According to r2SCAN, ordered IrGe₀.₅Si₀.₅ [#26] has a density of 13.49 g/cm³, an energy above competing phases of 44 meV/atom, a cohesive energy of 6.19 eV/atom and a states at Fermi level of 0.51 per eV per atom.